## MoPt3 (I4/mmm)
BLYP results
remark: doubtful: it includes the strain energy of another functional's geometry
ΔEf: -0.19 eV atom⁻¹

## molybdenum rhenium sulfide MoReS4 (#7), 2D form, 1L nanosheet
rev-vdW-DF2 results
ΔEf: -0.66 eV atom⁻¹